Ca3As2P in P-62m, Sc-for-Ca substitution (site 2 of 2), 1-in-18 replacement; hybrid DFT (HSE06); theoretical gap between filled and empty levels 0.000 eV
NaHgF3 in R3c, neutral Na vacancy, 40-atom cell; DFT (r2SCAN); theoretical gap between filled and empty levels 0.000 eV
AsNbO4 in P21, neutral missing O atom (site 2 of 4), 24-atom simulation cell; DFT-PBEsol; theoretical gap between filled and empty levels 1.177 eV
ordered Cd0.25Hg0.75Te in R3m, neutral interstitial H, 32-atom simulation cell; DFT-PBEsol; theoretical gap between filled and empty levels 0.000 eV
Sn3Pb5SSe7 in Pm, Ga-for-Sn substitution (next to 2 S and 4 Se), 1-in-6 replacement; DFT (r2SCAN); theoretical gap between filled and empty levels 0.000 eV
NiBaO3 in P63mc, Ta-for-Ni substitution, 1-in-6 replacement; hybrid DFT (HSE06); theoretical gap between filled and empty levels 1.573 eV; net spin moment of the cell 1 μB; largest spin moment on one atom 0.856 μB
Sn3Ge4 in Cm; DFT (r2SCAN); theoretical gap between filled and empty levels 0.000 eV
Al5P3AsSb in R3m, O substituting for P (site 2 of 3), 1 in 12; hybrid DFT (HSE06); theoretical gap between filled and empty levels 0.000 eV
SnIn2ZnP4 in I-42m, Ti-for-In substitution, 1-in-8 replacement; hybrid DFT (HSE06); theoretical gap between filled and empty levels 1.453 eV; net spin moment of the cell 1 μB; largest spin moment on one atom 0.832 μB
Cu3P2O8 in R3, Si-for-P substitution (site 2 of 2), 1-in-4 replacement; hybrid DFT (HSE06) (remark: not the ground state); theoretical gap between filled and empty levels 0.417 eV; net spin moment of the cell 5 μB; largest spin moment on one atom 0.778 μB
Ga6P3AsSb2 in P3m1, Sn-for-Sb substitution (site 2 of 2), 1-in-6 replacement; hybrid DFT (HSE06); theoretical gap between filled and empty levels 0.000 eV
PbSi2C3 in P3m1, neutral missing C atom (site 3 of 6), 36-atom simulation cell; r2SCANh (remark: doubtful: the moment doesn't fit the electron count, so bands are partly filled on this k-mesh); theoretical gap between filled and empty levels 0.000 eV; net spin moment of the cell 1.485 μB; largest spin moment on one atom 0.143 μB
VCa2N3 in Cmc21, neutral missing N atom (5-fold site), 36-atom simulation cell; hybrid DFT (HSE06); theoretical gap between filled and empty levels 1.661 eV; net spin moment of the cell 1 μB; largest spin moment on one atom 0.822 μB
SnSb4Se7 in P-3m1, Br substituting for Se (site 4 of 4), 1 in 28; DFT (LDA); theoretical gap between filled and empty levels 0.000 eV
2H-WSe2, Mg-for-W substitution, 1-in-8 replacement; DD-r2SCANH (remark: doubtful); theoretical gap between filled and empty levels 0.163 eV; net spin moment of the cell 2 μB; largest spin moment on one atom 0.362 μB
kesterite-type SnZnCu2Se4; r2SCANh; theoretical gap between filled and empty levels 0.742 eV
PtSSe in C2/m, Te-for-Se substitution (site 1 of 2), 1-in-8 replacement; HSE06+D3(BJ) (remark: doubtful: it relaxed to a cell whose proportions differ from the given one's by over 8%); theoretical gap between filled and empty levels 0.000 eV
YScAs2O8 in I-4m2, neutral As vacancy (site 1 of 2), 36-atom cell; DD-RSH-CAM; theoretical gap between filled and empty levels 1.111 eV; net spin moment of the cell 5 μB; largest spin moment on one atom 1.170 μB
VMgSiO5 in Cc; r2SCANh; theoretical gap between filled and empty levels 2.174 eV; largest spin moment on one atom 0.816 μB
Ga2Al2B3P7 in Cm, neutral P-on-B antisite (site 3 of 3), 42-atom cell; DFT (r2SCAN) (remark: doubtful: the moment doesn't fit the electron count, so bands are partly filled on this k-mesh); theoretical gap between filled and empty levels 0.000 eV
NiCO3 in R-3c, neutral native C interstitial, 40-atom simulation cell; PBEsol+U (remark: not the ground state); theoretical gap between filled and empty levels 0.839 eV
In7P2Sb5 in Cm, neutral In-on-Sb antisite (site 4 of 5), 42-atom simulation cell; hybrid DFT (HSE06) (remark: doubtful: the moment doesn't fit the electron count, so bands are partly filled on this k-mesh); theoretical gap between filled and empty levels 0.000 eV; net spin moment of the cell 1 μB; largest spin moment on one atom 0.089 μB
ordered Sn0.125Ge0.75Si0.125 in Amm2, neutral Ge-on-Sn antisite, 32-atom simulation cell; B3LYP; theoretical gap between filled and empty levels 0.155 eV
AlGaPAs in Pmm2, neutral Ga-on-As antisite, 32-atom simulation cell; PBE0-1/3; theoretical gap between filled and empty levels 0.000 eV